DFT results

DFT (r2SCAN) gives Mo2Ir3B5 in Imm2, #44 (remark: metallic, and in good metals electrons carry most of the heat) a bulk over shear modulus of 1.64, a longitudinal sound speed of 6.62 km/s, a transverse sound speed of 3.84 km/s, a mean sound speed of 4.26 km/s, a Debye temperature of 577 K and a minimum lattice thermal conductivity of 1.6 W/(m K).
r2SCAN+rVV10 predicts that SrGe2F6 in C2/m, #12 has a bulk over shear modulus of 2.40, a longitudinal sound speed of 3.79 km/s, a transverse sound speed of 1.96 km/s, a mean sound speed of 2.19 km/s, a Debye temperature of 259 K and a minimum lattice thermal conductivity of 0.68 W/(m K).